1. Si, N at a substitutional site neighboring Zn at a substitutional site (N_Si–Zn_Si), net spin moment: 1 μB for charge 0, 0 μB for charge -1: HISS (remark: from an extrapolated curve; such barriers missed their lab check, and real ones can be far lower) electron capture barrier Eb (classical, CCD, initial charge state q = 0) 0.76 eV, hole capture barrier Eb (classical, CCD, initial charge state q = -1) 0.09 eV